Simulation summary

α-cristobalite SiO2(101) with 4.9 single silanols per nm², reaction O-SiH2(NHtBu)* + H → O-SiH(NHtBu)* + H2 (hydrogen abstraction by a radical; following O-H* + SiH2(NHtBu)2 → O-SiH2(NHtBu)* + tBuNH2; the grafted Si is bonded to one O of the surface), 1.63 nm² cell by r2SCAN+rVV10 (remark: not checked against measurements) => overall reaction energy ΔE (isolated reactants → isolated products) -0.63 eV, energy of the adsorbed products relative to the separated reactants, prior to desorption -0.69 eV, desorption energy E_des of the gaseous product 0.06 eV
sphalerite-type AlN with Zr occupying 6.25% of the cation sublattice and compensating vacancies occupying 2.08% of it, stress-free, Al44Zr3N48 SQS supercell, one configuration by r2SCAN+rVV10 => ECN of Al 4.0, d_mean(Al), bond length 1.894 Å, ECN of Zr 3.9, d_mean(Zr), bond length 2.047 Å, ECN of N 3.9, d_mean(N), bond length 1.900 Å
CC(O)CHC(C)O adsorbed on Mo(111) by optB88-vdW//rev-vdW-DF2 (remark: the same calculation in rev-vdW-DF2 missed its lab check) => formation energy E_f with respect to gaseous CH4, H2O and H2 4.46 eV
reaction cyclo[CH2CH2CH2CH2CH2CH2]* → cyclo[CH2CH2CH2CH2CH2CH]* + H* on Mo/N-terminated β-Mo2N(001) by rev-vdW-DF2 => dTS(C-H), breaking bond 1.59 Å, transition-state imaginary-mode wavenumber with immobile slab atoms, sign dropped 932 cm^-1, q_Bader(ads) at the TS -0.38 e, zero-point energy correction to the forward activation energy -0.16 eV
bare m-HfO2(001) in a rearranged geometry after 1:2 exchange of oxygen for chlorine at 5.7 O sites/nm², removal of one surface atom as HfCl4(g), surface unit cell of 1.05 nm² by HSE06//r2SCAN+rVV10 (remark: not checked against measurements; a rebuilt layer, which a real surface needn't reach; an upper bound) => removal energy at the easiest site found, with any ligands taken from the surface 1.84 eV
Ti on the Ni site at the (011) twin boundary in MnP-type NiSi, Γ = 1/0.66 atoms/nm² by PBEsol (remark: not checked against measurements) => solute-induced change in the work of separation per solute atom in the Rice-Wang model, solute staying where cleavage leaves it (negative = embrittling) -0.49 eV
Ag3Pt (space group No. 221) by HSE06 (remark: not checked against measurements) => ρ₀λ product (constant mean free path approximation) 10.6 ×10⁻¹⁶ Ω m²
amorphous In-Ga oxide (In:Ga = 1:1), O atom (neighbours Ga at 1.90 Å (which has 4 O), Ga at 1.92 Å (5 O), In at 2.07 Å (5 O)), defect-free, quenched sample 1, 1 eV broadening, energy scale calibrated to ZnO's measured peak by r2SCAN with half a core hole (remark: such values missed their lab check; a learned potential made the glass) => photon energy at which the O K-edge absorption cross section first reaches 0.25 Mb 531.73 eV, centre of gravity of the oxygen K-edge X-ray absorption spectrum over 528–548 eV 539.10 eV, energy position of peak 1 of 4 in the O K-edge X-ray absorption near-edge structure 535.0 eV, hν at the 2nd of 4 O K-edge absorption maxima 538.4 eV, photon energy at the 3rd of 4 O K-edge absorption maxima 540.9 eV, O K-edge XAS peak position (4th of 4 peaks) 544.4 eV
gas-phase dissociative ionization e⁻ + BMe3 → BMe2 + CH3⁺ + 2 e⁻ by ωB97M-V//ωB97X-D3(BJ) (remark: not checked against measurements) => thermodynamic threshold energy at 0 K 14.22 eV
amorphous In-Ga-Zn-O (In:Ga:Zn = 1:3:2), Zn atom (neighbours O at 1.94, 1.98 and 2.11 Å; H at 1.63 Å; nearest metal Ga at 3.00 Å; 1.63 Å from the defect) at an O vacancy holding one H (charge -1; as H on metal; the missing O was bonded to 1 In, 1 Ga and 2 Zn; nearest metals Ga at 1.5 Å, Zn at 1.9 Å, Zn at 2.6 Å, In at 2.7 Å and Ga at 3.6 Å) by LAK ΔSCF on r2SCAN geometries (remark: not checked against measurements; a learned potential made the glass; it may ionize in a larger cell; metals trap two of the electrons, and in HSE06 such forms are almost never as stable as charge +1; without the cell's charged background, about 0.2 eV higher per unit of positive charge) => ΔEB(Zn 2p) with respect to the pristine-film Zn average 0.07 eV
aqueous conversion of [ZrF5(H2O)]⁻ (octahedral, singlet) to [ZrF5(H2O)2]⁻ (pentagonal bipyramidal, singlet), balanced with H2O(l) by PBE0-D3(BJ)/SMD//B3LYP-D4 with no outer waters (remark: not checked against measurements) => standard Gibbs energy change at 25 °C 23.7 kJ mol⁻¹
adsorbate-free AlN(10-10), reaction SiMe3(NMe2) → SiMe3* + NMe2* (dissociative adsorption), surface cell area 0.93 nm² by ωB97M-V//r2SCAN+rVV10 (remark: r2SCAN+rVV10 missed its lab check on barriers) => barrier height referenced to the adsorbed state 0.34 eV, apparent activation energy (TS relative to the separated reactants) -1.71 eV, reverse activation energy 1.12 eV